Q: What does transition-state theory on HSE06-D3(BJ)//r2SCAN+rVV10 with a ωB97M-V cluster correction give for the reaction O-MoCl4* + H2O → O-MoCl3(OH)* + HCl (co-reactant's ligand exchange; following O-H* + MoCl5 → O-MoCl4* + HCl; the grafted Mo is bonded to one O of the surface) on α-cristobalite SiO2(101) with 4.9 single silanols per nm² (1.63 nm² cell) (remark: r2SCAN+rVV10 missed its lab check on barriers; a lower path may exist; the products lie above the transition state)?
A: The log10 of the rate constant in s⁻¹ from the adsorbed state at 400 °C is 5.4.

Task: estimate the rev-vdW-DF2//r2SCAN+rVV10 result for the reaction Hf* + 4 Cl* + 2 CH4(g) → Hf vacancy + HfCl2(CH3)2(g) + 2 HCl(g) at a top Hf atom (originally bonded to 4 O and 3 Cl) on Cl-terminated (1̄11) surface of monoclinic HfO₂ with 9.2 Cl atoms per nm² (1.31 nm² supercell) (remark: r2SCAN+rVV10 missed its lab check on which materials etch; includes the strain of a crowded layer; may include a rearrangement of the surface).
Answer: energy change of the overall reaction per etched atom 4.96 eV